Calculated properties

[rev-vdW-DF2] a 4-layer stack of WSe2 in AbA BcB CbC BaB stacking, sites lettered from the bottom, anions in capitals (remark: not checked against measurements): distance between neighboring atomic planes at the interface of layers 1 and 2 from the bottom = 3.184 angstrom, distance between neighboring atomic planes at the interface of layers 2 and 3 from the bottom = 3.176 angstrom, distance between neighboring atomic planes at the interface of layers 3 and 4 from the bottom = 3.185 angstrom
[vdW-DF2] PCl₃ adsorbed on the Ru(0001)(2×2)-O surface with O in hcp hollows at 1/4 ML, coverage 0.99 per nm², intact (remark: at best metastable, as a reacted form is lower in r2SCAN+rVV10): shortest bond from adsorbate P to surface Ru = 2.33 angstrom